formula & symmetry & method & remark & result & experiment \\
\hline
ScAsTe & Pnma & Boltzmann equation in r2SCAN & - & relative coherence contribution to the lattice thermal conductivity at 300 K (BTE, r2SCAN) 3.61 %; anisotropy factor κ$_{lat}$(max)/κ$_{lat}$(min) at T = 300 K from the BTE with the r2SCAN meta-GGA 1.70; smallest principal value of the lattice thermal conductivity tensor at 300 K from the Boltzmann transport equation with r²SCAN 3.39 W/m-K; average phonon linewidth-to-frequency ratio at 300 K from the Boltzmann transport equation with r2SCAN 1.08 %; average lattice thermal conductivity at 300 K (r2SCAN) 4.5 W/m-K & - \\
stannite-type ZnCu$_{2}$SiTe$_{4}$ & - & Boltzmann equation in r2SCAN & - & relative coherence contribution to the lattice thermal conductivity at 300 K (BTE, r2SCAN) 1.37 %; anisotropy factor κ$_{lat}$(max)/κ$_{lat}$(min) at T = 300 K from the BTE with the r2SCAN meta-GGA 1.27; smallest principal value of the lattice thermal conductivity tensor at 300 K from the Boltzmann transport equation with r²SCAN 7.32 W/m-K; mean relative phonon linewidth at 300 K (r2SCAN) 1.0 %; average lattice thermal conductivity at 300 K from the Boltzmann transport equation with r2SCAN 8.63 W/m-K & - \\
ScTlSe$_{2}$ & R$\bar{3}$m & Boltzmann equation in r2SCAN+rVV10 & - & relative coherence contribution to the lattice thermal conductivity at 300 K (BTE, r2SCAN) 5.67 %; anisotropy factor κ$_{lat}$(max)/κ$_{lat}$(min) at T = 300 K from the BTE with the r2SCAN meta-GGA 1.46; smallest principal value of the lattice thermal conductivity tensor at 300 K from the Boltzmann transport equation with r²SCAN 1.34 W/m-K; average phonon linewidth-to-frequency ratio at 300 K from the Boltzmann transport equation with r2SCAN 4.08 %; direction-averaged lattice thermal conductivity κ$_{L}$ at 300 K from dispersion-corrected r2SCAN 1.75 W/m-K & - \\
ZrCa$_{6}$O$_{8}$ & Fm$\bar{3}$m & Boltzmann equation in r2SCAN & - & relative coherence contribution to the lattice thermal conductivity at 300 K (BTE, r2SCAN) 5.56 %; anisotropy factor κ$_{lat}$(max)/κ$_{lat}$(min) at T = 300 K from the BTE with the r2SCAN meta-GGA 1.00; smallest principal value of the lattice thermal conductivity tensor at 300 K from the Boltzmann transport equation with r²SCAN 7.47 W/m-K; average phonon linewidth-to-frequency ratio at 300 K from the Boltzmann transport equation with r2SCAN 1.94 %; average lattice thermal conductivity at 300 K (r2SCAN) 7.5 W/m-K & - \\
In$_{4}$HgP$_{4}$S & R3m & Boltzmann equation in r2SCAN & - & relative coherence contribution to the lattice thermal conductivity at 300 K (BTE, r2SCAN) 1.36 %; average phonon linewidth-to-frequency ratio at 300 K from the Boltzmann transport equation with r2SCAN 1.81 % & - \\
chalcopyrite Ga$_{2}$AsP & I$\bar{4}$2d & Boltzmann equation in r2SCAN+rVV10 & - & relative coherence contribution to the lattice thermal conductivity at 300 K (BTE, r2SCAN) 0.64 %; anisotropy factor κ$_{lat}$(max)/κ$_{lat}$(min) at T = 300 K from the BTE with the r2SCAN meta-GGA 1.03; smallest principal value of the lattice thermal conductivity tensor at 300 K from the Boltzmann transport equation with r²SCAN 40.54 W/m-K; average phonon linewidth-to-frequency ratio at 300 K from the Boltzmann transport equation with r2SCAN 0.53 %; average lattice thermal conductivity at 300 K from the Boltzmann transport equation with r2SCAN 41.44 W/m-K & GaP0.5As0.5 (alloy, F-43m): thermal conductivity = 0.14 W/(cm K) (polycrystal, 273 K, Te-, Se- or Si-doped, n = 2-4e18 cm-3) \\
orthorhombic SnHfTe4 & Cmc21 & Boltzmann equation in r2SCAN+rVV10 & relaxed again to a volume 9% larger than its try's & relative coherence contribution to the lattice thermal conductivity at 300 K (BTE, r2SCAN) 2.24 %; anisotropy factor κ$_{lat}$(max)/κ$_{lat}$(min) at T = 300 K from the BTE with the r2SCAN meta-GGA 6.28; smallest principal value of the lattice thermal conductivity tensor at 300 K from the Boltzmann transport equation with r²SCAN 0.73 W/m-K; average phonon linewidth-to-frequency ratio at 300 K from the Boltzmann transport equation with r2SCAN 1.66 %; average lattice thermal conductivity at 300 K from the Boltzmann transport equation with r2SCAN 2.30 W/m-K & - \\
Nb$_{2}$MgO$_{6}$ & Pbcn & Boltzmann equation in r2SCAN & - & relative coherence contribution to the lattice thermal conductivity at 300 K (BTE, r2SCAN) 10.22 %; anisotropy factor κ$_{lat}$(max)/κ$_{lat}$(min) at T = 300 K from the BTE with the r2SCAN meta-GGA 1.65; smallest principal value of the lattice thermal conductivity tensor at 300 K from the Boltzmann transport equation with r²SCAN 4.95 W/m-K; average phonon linewidth-to-frequency ratio at 300 K from the Boltzmann transport equation with r2SCAN 1.66 %; average lattice thermal conductivity at 300 K (r2SCAN) 6.1 W/m-K & - \\
low-BaSi$_{2}$O$_{5}$ & - & Boltzmann equation in r2SCAN & - & relative coherence contribution to the lattice thermal conductivity at 300 K (BTE, r2SCAN) 13.52 %; anisotropy factor κ$_{lat}$(max)/κ$_{lat}$(min) at T = 300 K from the BTE with the r2SCAN meta-GGA 1.92; smallest principal value of the lattice thermal conductivity tensor at 300 K from the Boltzmann transport equation with r²SCAN 1.54 W/m-K; average phonon linewidth-to-frequency ratio at 300 K from the Boltzmann transport equation with r2SCAN 2.79 %; average lattice thermal conductivity at 300 K (r2SCAN) 2.43 W/m-K & - \\
W$_{5}$Ag$_{4}$O$_{17}$ & P$\bar{1}$ & Boltzmann equation in r2SCAN & - & relative coherence contribution to the lattice thermal conductivity at 300 K (BTE, r2SCAN) 49.90 %; mean relative phonon linewidth at 300 K (r2SCAN) 4.8 % & - \\
beta-Al$_{2}$Ca$_{3}$N$_{4}$ & - & Boltzmann equation in r2SCAN & - & relative coherence contribution to the lattice thermal conductivity at 300 K (BTE, r2SCAN) 10.00 %; anisotropy factor κ$_{lat}$(max)/κ$_{lat}$(min) at T = 300 K from the BTE with the r2SCAN meta-GGA 1.30; smallest principal value of the lattice thermal conductivity tensor at 300 K from the Boltzmann transport equation with r²SCAN 5.08 W/m-K; mean relative phonon linewidth at 300 K (r2SCAN) 1.8 %; average lattice thermal conductivity at 300 K from the Boltzmann transport equation with r2SCAN 5.75 W/m-K & - \\
GaLaTeO$_{6}$ & P$\bar{3}$1c & Boltzmann equation in r2SCAN & - & relative coherence contribution to the lattice thermal conductivity at 300 K (BTE, r2SCAN) 5.07 %; anisotropy factor κ$_{lat}$(max)/κ$_{lat}$(min) at T = 300 K from the BTE with the r2SCAN meta-GGA 1.27; smallest principal value of the lattice thermal conductivity tensor at 300 K from the Boltzmann transport equation with r²SCAN 5.92 W/m-K; average phonon linewidth-to-frequency ratio at 300 K from the Boltzmann transport equation with r2SCAN 1.51 %; average lattice thermal conductivity at 300 K (r2SCAN) 6.98 W/m-K & - \\
CoSrF$_{5}$ & P2$_{1}$/c & Boltzmann equation in r2SCAN & - & relative coherence contribution to the lattice thermal conductivity at 300 K (BTE, r2SCAN) 55.20 %; average phonon linewidth-to-frequency ratio at 300 K from the Boltzmann transport equation with r2SCAN 5.93 % & - \\
InZn$_{2}$NaTe$_{4}$ & I$\bar{4}$2m & Boltzmann equation in r2SCAN & - & relative coherence contribution to the lattice thermal conductivity at 300 K (BTE, r2SCAN) 3.70 %; anisotropy factor κ$_{lat}$(max)/κ$_{lat}$(min) at T = 300 K from the BTE with the r2SCAN meta-GGA 1.19; smallest principal value of the lattice thermal conductivity tensor at 300 K from the Boltzmann transport equation with r²SCAN 1.86 W/m-K; average phonon linewidth-to-frequency ratio at 300 K from the Boltzmann transport equation with r2SCAN 1.93 %; average lattice thermal conductivity at 300 K (r2SCAN) 2.09 W/m-K & - \\
AlGeO$_{3}$ & P$\bar{3}$1m & Boltzmann equation in r2SCAN & - & relative coherence contribution to the lattice thermal conductivity at 300 K (BTE, r2SCAN) 1.26 %; anisotropy factor κ$_{lat}$(max)/κ$_{lat}$(min) at T = 300 K from the BTE with the r2SCAN meta-GGA 1.53; smallest principal value of the lattice thermal conductivity tensor at 300 K from the Boltzmann transport equation with r²SCAN 33.17 W/m-K; average phonon linewidth-to-frequency ratio at 300 K from the Boltzmann transport equation with r2SCAN 0.59 %; average lattice thermal conductivity at 300 K (r2SCAN) 44.8 W/m-K & - \\
CaTeO$_{3}$ & P2$_{1}$ & Boltzmann equation in r2SCAN & - & relative coherence contribution to the lattice thermal conductivity at 300 K (BTE, r2SCAN) 39.10 %; anisotropy factor κ$_{lat}$(max)/κ$_{lat}$(min) at T = 300 K from the BTE with the r2SCAN meta-GGA 1.96; smallest principal value of the lattice thermal conductivity tensor at 300 K from the Boltzmann transport equation with r²SCAN 0.65 W/m-K; average phonon linewidth-to-frequency ratio at 300 K from the Boltzmann transport equation with r2SCAN 6.29 %; average lattice thermal conductivity at 300 K (r2SCAN) 1.03 W/m-K & - \\
LaCN$_{2}$Cl & P2$_{1}$/m & Boltzmann equation in r2SCAN & - & relative coherence contribution to the lattice thermal conductivity at 300 K (BTE, r2SCAN) 5.34 %; anisotropy factor κ$_{lat}$(max)/κ$_{lat}$(min) at T = 300 K from the BTE with the r2SCAN meta-GGA 1.54; smallest principal value of the lattice thermal conductivity tensor at 300 K from the Boltzmann transport equation with r²SCAN 2.75 W/m-K; average phonon linewidth-to-frequency ratio at 300 K from the Boltzmann transport equation with r2SCAN 1.97 %; average lattice thermal conductivity at 300 K from the Boltzmann transport equation with r2SCAN 3.67 W/m-K & - \\
NbEuBa$_{2}$O$_{6}$ & C2/m & Boltzmann equation in r2SCAN & - & relative coherence contribution to the lattice thermal conductivity at 300 K (BTE, r2SCAN) 35.83 %; mean relative phonon linewidth at 300 K (r2SCAN) 6.4 % & - \\
AlSiCN & Pmn2$_{1}$ & Boltzmann equation in r2SCAN & - & relative coherence contribution to the lattice thermal conductivity at 300 K (BTE, r2SCAN) 0.04 %; anisotropy factor κ$_{lat}$(max)/κ$_{lat}$(min) at T = 300 K from the BTE with the r2SCAN meta-GGA 1.23; smallest principal value of the lattice thermal conductivity tensor at 300 K from the Boltzmann transport equation with r²SCAN 240.17 W/m-K; average phonon linewidth-to-frequency ratio at 300 K from the Boltzmann transport equation with r2SCAN 0.17 %; average lattice thermal conductivity at 300 K (r2SCAN) 259.1 W/m-K & - \\
14H-SiC & - & Boltzmann equation in r2SCAN & - & relative coherence contribution to the lattice thermal conductivity at 300 K (BTE, r2SCAN) 0.52 %; average phonon linewidth-to-frequency ratio at 300 K from the Boltzmann transport equation with r2SCAN 0.14 %; average lattice thermal conductivity at 300 K (r2SCAN) 339.11 W/m-K & SiC (hexagonal (listed as wurtzite), P63mc): thermal conductivity = 4.9 W/(cm K) \\
Al$_{2}$CaO$_{4}$ & P2$_{1}$/m & Boltzmann equation in r2SCAN & - & relative coherence contribution to the lattice thermal conductivity at 300 K (BTE, r2SCAN) 3.25 %; maximum-to-minimum directional phonon thermal conductivity ratio at 300 K from the r²SCAN functional 1.78; lattice thermal conductivity along the least conductive direction at 300 K (r2SCAN) 12.15 W/m-K; mean relative phonon linewidth at 300 K (r2SCAN) 1.1 %; average lattice thermal conductivity at 300 K from the Boltzmann transport equation with r2SCAN 16.68 W/m-K & - \\
CdNdCsTe$_{3}$ & Cmcm & Boltzmann equation in r2SCAN & - & relative coherence contribution to the lattice thermal conductivity at 300 K (BTE, r2SCAN) 10.43 %; anisotropy factor κ$_{lat}$(max)/κ$_{lat}$(min) at T = 300 K from the BTE with the r2SCAN meta-GGA 3.89; smallest principal value of the lattice thermal conductivity tensor at 300 K from the Boltzmann transport equation with r²SCAN 0.28 W/m-K; average phonon linewidth-to-frequency ratio at 300 K from the Boltzmann transport equation with r2SCAN 2.93 %; average lattice thermal conductivity at 300 K (r2SCAN) 0.70 W/m-K & - \\
ZnCN$_{2}$ & I$\bar{4}$2d & Boltzmann equation in r2SCAN & - & relative coherence contribution to the lattice thermal conductivity at 300 K (BTE, r2SCAN) 7.37 %; anisotropy factor κ$_{lat}$(max)/κ$_{lat}$(min) at T = 300 K from the BTE with the r2SCAN meta-GGA 1.20; lattice thermal conductivity along the least conductive direction at 300 K (r2SCAN) 5.95 W/m-K; average phonon linewidth-to-frequency ratio at 300 K from the Boltzmann transport equation with r2SCAN 2.37 %; average lattice thermal conductivity at 300 K from the Boltzmann transport equation with r2SCAN 6.34 W/m-K & - \\
Ni$_{3}$Ca$_{2}$O$_{8}$ & C2/m & Boltzmann equation in r2SCAN+rVV10 & - & relative coherence contribution to the lattice thermal conductivity at 300 K (BTE, r2SCAN) 1.21 %; anisotropy factor κ$_{lat}$(max)/κ$_{lat}$(min) at T = 300 K from the BTE with the r2SCAN meta-GGA 1.57; lattice thermal conductivity along the least conductive direction at 300 K (dispersion-corrected r2SCAN) 15.16 W/m-K; average phonon linewidth-to-frequency ratio at 300 K from the Boltzmann transport equation with r2SCAN 0.65 %; average lattice thermal conductivity at 300 K from the Boltzmann transport equation with r2SCAN 20.09 W/m-K & - \\